First-principles data

Compound	Space group	Case	Functional	Remark	Theoretical energy gap [eV]
tetragonal TaAg<sub>6</sub>Sb	P4/mmm, tetragonal	-	DFT-r2SCAN	-	0.0
orthorhombic Fe<sub>4</sub>PtNi	Cmmm, orthorhombic	-	WC	-	0.0
tetragonal CoNi<sub>5</sub>In<sub>2</sub>	I4/mmm, tetragonal	-	DFT-HSE06	doubtful: it relaxed to a cell whose proportions differ from the given one's by over 8%	0.0
monoclinic Cd<sub>4</sub>Mg<sub>2</sub>SeTe<sub>5</sub>	Cm, monoclinic	on the lattice of Hg4Mg2SeTe5	DFT-r2SCAN	-	1.6
CO2	P42/mnm	at 4 GPa	GW (G0W0@r2SCAN)	-	10.5
tetragonal K<sub>2</sub>GeI<sub>4</sub>	I4/mmm, tetragonal	-	GW (G0W0@HSE06)	-	1.6
rhombohedral KNaBeGeCl<sub>6</sub>	R3, rhombohedral	-2% biaxial strain in the (0001) plane	DFT-HSE06	-	5.4
monoclinic ZrNi<sub>3</sub>Ge<sub>2</sub>Si<sub>2</sub>	Pm, monoclinic	+5.4% shear strain between [010] and [100]	DFT-HSE06	-	0.0
KPH	P1	+3% uniaxial strain along [100]	vdW-DF2	-	1.9
rhombohedral Cu<sub>6</sub>Sn	R-3m, rhombohedral	-	MS0	-	0.0
monoclinic Zr<sub>4</sub>HfTaMo<sub>2</sub>C<sub>8</sub>	C2/m, monoclinic	-	DFT-PBEsol	-	0.0
tetragonal Zr<sub>2</sub>Fe<sub>2</sub>GeSb	I-42d, tetragonal	spins ferromagnetic	DFT-r2SCAN	-	0.0
trigonal TaNb<sub>2</sub>CN<sub>2</sub>	P-3m1, trigonal	-	TPSS	-	0.0
rhombohedral LaFeO<sub>3</sub> (lanthanum ferrite)	R-3c, rhombohedral	spins up-up-down-down	DFT-r2SCAN	-	1.0
monoclinic La<sub>4</sub>IrRh<sub>3</sub>Au<sub>2</sub>	Cm, monoclinic	-	HISS+SOC	-	0.0
monoclinic Hg<sub>3</sub>SnTe<sub>3</sub>S	Cm, monoclinic	-	DFT (LDA)	-	0.0